Formula; Symmetry; Theory; Result
MnTi(SO4)3; R3c, rhombohedral; r2SCAN+U; "electrons per atom (filled shells, Mn 3d) 5.1; band centre from the valence band top (filled shells, Mn 3d) -1.56 eV; electrons per atom (filled shells, Ti 3d) 1.9; band centre from the valence band top (filled shells, Ti 3d) -5.17 eV; electrons per atom (filled shells, S 3p) 1.2; band centre from the valence band top (filled shells, S 3p) -7.26 eV"
CaMn2F6; P4_2/mnm, tetragonal; r2SCAN+U; "electrons per atom (filled shells, Mn 3d) 5.1; band centre from the valence band top (filled shells, Mn 3d) -1.60 eV; electrons per atom (filled shells, F 2p) 5.8; band centre from the valence band top (filled shells, F 2p) -4.14 eV"